Calculations on an N atom (in C6H16MoN3; bonded to 2 C and Mo) of the adsorbed product of the step O-Mo(NtBu)2(NMe2)* → O-Mo(NtBu)(NMe2)(NH)* + Me2C=CH2 (earlier: Mo(NtBu)2(NMe2)2 binds at O-H and loses NMe2 as HNMe2) on α-cristobalite SiO2(101) with 4.9 single silanols per nm² (coverage 0.61 per nm²) with HSE06 ΔSCF on r2SCAN+rVV10 geometries (remark: not checked against measurements; the product may have lower forms) yield a core-level N 1s binding-energy shift (relative to N bonded to 2 C and Mo in gaseous Mo(NtBu)2(NMe2)2) of 1.05 eV. Calculations on a Zr-site vacancy (V<sub>Zr</sub>) in Zr<sub>3</sub>Al intermetallic (space group Pm-3m, no. 221) with PBEsol + transition-state theory with r2SCAN vibrations (remark: the same calculation in r2SCAN missed its lab check on diffusion in compounds) yield a log₁₀ of the defect's own diffusivity (cm²/s, not multiplied by defect concentration) at 300 °C of -10.5. With LAK, we obtain for alpha-NaHg (relaxed using the r2SCAN functional, c the shortest axis and b the longest) a ρ₀λ product along a (constant mean free path approximation) of 15.9 ×10⁻¹⁶ Ω m², a ρλ along the b axis at constant λ of 33.0 ×10⁻¹⁶ Ω m², a ρλ along the c axis at constant λ of 13.7 ×10⁻¹⁶ Ω m² and a ρλ product (constant mean free path, from the direction-averaged conductivity) of 18.1 ×10⁻¹⁶ Ω m². Calculations on an inhibitor layer of chlorotrimethylsilane (bound by SiMe3Cl → SiC3H9* + Cl*) on Cu (111), bare (supercell area of 1.48 nm²) with r2SCAN+rVV10 (remark: this method missed its lab check on layers' densities and losses; this layer may not form) yield a coverage at saturation, defined by site exhaustion or by further molecules gaining over 0.5 eV less than the first of 2.0 molecules per nm². Calculations on a C atom (in C3H7ClSi; bonded to 3 H and C) of reacted Si(nPr)Cl3 (split into C3H7ClSi (on O and Ru) and 2 × Cl (on Ru)) on (2×2)-O_hcp/Ru(0001) at θ_O = 0.25 (adsorption density 0.99 nm⁻²) with r2SCAN ΔSCF on r2SCAN+rVV10 geometries (remark: not checked against measurements; other products may be lower) yield an initial-state part of the C 1s shift (relative to C bonded to 3 H and C in gaseous Si(nPr)Cl3, after adding the adsorbate-free surface's work function) of 0.10 eV. With LAK on r2SCAN geometries, we obtain for a Ga atom (bonded to 4 O; 3.25 Å from the defect) at interstitial H (charge +1; as a hydroxyl; nearest metals Zn at 2.4 Å, Zn at 2.5 Å, Ga at 2.6 Å, In at 2.7 Å and In at 2.8 Å) in amorphous indium gallium zinc oxide with an atomic ratio of In:Ga:Zn = 4:2:3 (remark: such values missed their lab check; a learned potential made the glass; the sign means little, as η is near 1) a ⁷¹Ga C_Q of -22.6 MHz. Calculations on the calcium silver germanide CaAg<sub>2</sub>Ge<sub>2</sub> (space group I4/mmm, no. 139) with r2SCAN + spin-orbit coupling (remark: not checked against measurements) yield a S<sub>F</sub>, summed over both spins of 19.6 Å⁻², a mean Fermi velocity v<sub>F</sub> of 9.33 ×10⁵ m/s and a N(E<sub>F</sub>) of 0.270 states/(eV atom). With scalar-relativistic PBE0, we obtain for the Sc + I system (two neutral atoms in free space) (zero of energy at infinitely separated atoms, lowest electronic state obtained) (remark: not checked against measurements) a pair potential V(r) at r = 0.25 Å of 11301.7 eV, a pair potential V(r) at r = 0.3 Å of 7302.2 eV, a pair potential V(r) at r = 0.35 Å of 4930.9 eV, a pair potential V(r) at r = 0.4 Å of 3466.5 eV, a pair potential V(r) at r = 0.45 Å of 2524.7 eV and a pair potential V(r) at r = 0.5 Å of 1882.7 eV. With PBE0-D3(BJ), we obtain for the gas-phase reaction [Sn(NMe2)2]2 → 2 Sn(NMe2)2 (remark: not checked against measurements) a 298 K dissociation enthalpy of 124.7 kJ mol⁻¹ and an entropy of reaction, ΔS<sub>rxn</sub> (T = 298 K, P = 1 bar) of 207 J/(mol K). Calculations on the complex formed by a P substitutional on Si and a C-site vacancy (P<sub>Si</sub>–V<sub>C</sub>) in 4H-SiC (4H polytype, charge +2, spin 1/2, on the quasi-cubic site of C and the quasi-cubic site of Si, about C3v symmetry, nucleus: Si with 4 C at 1.87 to 1.93 Å, 3.05 Å from the atom with the most spin, mean of 3 alike) with HSE (remark: the isotropic part lacks core polarization) yield a smallest-magnitude principal value of the ²⁹Si hyperfine tensor of -19.6 MHz, a ²⁹Si hyperfine parameter A<sub>2</sub> (principal values ordered by magnitude) of -19.9 MHz and a ²⁹Si A-tensor eigenvalue of greatest magnitude of -31.1 MHz. Calculations on the complex formed by a Mg substitutional on Si and a N-site vacancy (Mg<sub>Si</sub>–V<sub>N</sub>) in beta-Si<sub>3</sub>N<sub>4</sub> (charge 0, spin 1/2, on the N site with 3 Si at a mean 1.73 Å, about Cs symmetry, nucleus: Mg with 3 N at 1.93 to 1.94 Å, part of the defect, 3.2 Å from the atom with the most spin) with HSE (remark: this charge is never the stable one; the isotropic part lacks core polarization) yield an A<sub>iso</sub>(²⁵Mg) of -9.19 MHz and a magnesium-25 anisotropic HFCC b defined by A∥ = a<sub>iso</sub> + 2b of -1.57 MHz. Calculations on the first transition state in the aqueous cleavage of the Hf-O bond of Hf(OH)3-OHf(OH)3 (a cluster model of HfO2) by Cl⁻ (3 further explicit waters, etchant at 1 mol/L, a path on which the metal first binds the new group; at this point: Hf-Cl forms) with B3LYP-D4/C-PCM yield a Hf–O distance to the leaving group of 2.200 Å, a magnitude of the unstable-mode frequency of 50 1/cm, a r(Hf–Cl, forming) of 3.340 Å and an attack angle relative to the bond to the leaving group of 65 deg. With r2SCAN+rVV10//rev-vdW-DF2, we obtain for the elementary step CH<sub>3</sub>N(CH<sub>2</sub>)NH<sub>2</sub>* + * → CH<sub>2</sub>N(CH<sub>2</sub>)NH<sub>2</sub>* + H* on Ir(111) (remark: not checked against measurements) a reaction energy for separately adsorbed reactants and products of -0.26 eV. With GGA-PBEsol, we obtain for a vacancy on an O site in a stack of amorphous Ta<sub>2</sub>O<sub>5</sub> with TiN(001) electrodes on both sides (distance to the outermost electrode plane 2.1 Å, interface 1, neighbours: 2 Ta, 1 Ti, sheet density 8.6×10¹³ cm⁻²) (remark: one site in one model; the oxide holds a little charge at the Fermi level; only its sign was checked against measurements) a ΔSBH for electrons (positive = increase in effective work function) of -0.15 eV. With HSE06+D3(BJ)//r2SCAN+rVV10, we obtain for a cluster of 4 Cu atoms on the bare AlN(10-10) surface (adsorption only, no surface reaction) (remark: the same calculation in r2SCAN+rVV10 missed its lab check; the flat form isn't level) an energy of the heaped or upright form less the flat-lying form of 0.80 eV. Calculations on the reaction O-H* + MoO2Br2 → O-MoOBr2(OH)* on Cu<sub>2</sub>O(100) with a bridging OH density of 5.6 nm⁻², as a model of the native oxide on Cu (supercell area of 1.43 nm²) with r2SCAN+rVV10 yield a d<sub>TS</sub>(H–O) of the bond formed in the reaction of 1.23 Å, a d<sub>TS</sub>(Mo–O) of the bond formed in the reaction of 2.27 Å, a d<sub>TS</sub>(O–H) of the bond cleaved in the reaction of 1.21 Å and a lower bound on the saddle-point imaginary frequency of 1405 1/cm.